With DFT-HSE06, we obtain for interstitial Fe in diamond cubic Si (space group Fd-3m) (charge +1, spin 3/2, about C3v symmetry) a total spin-up minus spin-down population of the Fe atoms of 2.77 electrons and a total spin-up minus spin-down population of the Si atoms of 0.23 electrons. Calculations on Fe incorporated on the Ti sublattice (Fe_Ti) in rutile O2Ti (space group #136) (charge 0, spin 2, about D2h symmetry) with DFT-HSE06 yield a total spin-up minus spin-down population of the Fe atoms of 3.60 electrons, a total spin-up minus spin-down population of the O atoms of 0.31 electrons and a total spin-up minus spin-down population of the Ti atoms of 0.09 electrons.